At the HSE06@PBE level, the (11-20) surface of HgZnS2 in R3m (8.1 Å film) shows a calculated electronic band gap of 2.26 eV. At the HSE06@PBE level, the (11-20) surface of indium gallium aluminum arsenide (InGaAlAs3) in P3m1 (4.1 Å film) shows a calculated electronic band gap of 2.34 eV. At the SCAN level, ordered Mg0.5Zn0.5S0.5Se0.5(11-20) surface in P3m1 (8.1 Å film) shows a calculated electronic band gap of 3.06 eV. According to HSEsol, α-quartz SiO2 in P3121 has a calculated electronic band gap of 7.46 eV. When SiO2 (P3121) is measured, the band gap is 9.0 eV (quartz, approximate). According to PBE0@PBE, the (010) surface of YIn2N3 in Immm (9.6 Å film) has a calculated electronic band gap of 1.96 eV. According to HSE06@PBE, the (100) surface of indium gallium phosphide (In2GaP3) in I-4m2 (6.1 Å film) has a calculated electronic band gap of 1.18 eV. At the PBE level, the (11-20) surface of magnesium scandium aluminum oxide (MgScAlO4) in R3m (8.1 Å film) shows a calculated electronic band gap of 3.71 eV. At the PBE level, a thin film exposing the (100) face of intermetallic Al2Cu (about 9 Å thick) shows a calculated electronic band gap of 0.00 eV. At the optB88-vdW level, Ni4GeSi3 in Pm shows a calculated electronic band gap of 0.00 eV. At the LDA (VWN) level, intermetallic Co3Fe(111) surface in Pm-3m (4.0 Å film) shows a calculated electronic band gap of 0.00 eV. At the PBE level, the (100) surface of SbVO4 in I-4m2 (3.9 Å film) shows a calculated electronic band gap of 2.44 eV. At the HSE06@PBE level, ordered GaAs0.25P0.75 in P-43m shows a calculated electronic band gap of 1.91 eV. In the lab, GaAs0.25P0.75 (alloy, F-43m) shows a band gap of 2.12 eV (300 K, indirect, single-crystal epitaxial film, optical measurement).